{"formula": "SZn", "sg": "P6_3mc, hexagonal", "case": "hexagonal wurtzite, tensile loading parallel to [2-1-10], cell otherwise free to deform", "xc": "DFT (r2SCAN)", "tensile stress (true) at 1% extension [GPa]": 0.94, "tensile stress (true) at 2.5% extension [GPa]": 2.29, "tensile stress (true) at 5% extension [GPa]": 4.36, "tensile stress (true) at 7.5% extension [GPa]": 6.15, "tensile stress (true) at 10% extension [GPa]": 7.69, "tensile stress (true) at 12.5% extension [GPa]": 8.97}
{"formula": "heavily doped GaSb (F-43m) with 3.12% substitution of Sb by Te ([Te] = 5.5×10²⁰ cm⁻³)", "case": "non-SOC calculation, ordered array of charge-neutral dopants, undoped r2SCAN+rVV10 cell parameters", "xc": "TASK on r²SCAN geometries", "remark": "not checked against measurements", "EV(doped) − EV(undoped) with the host cores aligned [eV]": -0.072, "valence-band-edge spectral weight after doping [%]": 99, "Te contribution to the valence band maximum [%]": 1.7, "change in CBM energy due to doping, with the host atom cores as reference [eV]": -0.072, "band-unfolding weight of the CBM state [%]": 99, "Te contribution to the conduction band minimum [%]": 2.6}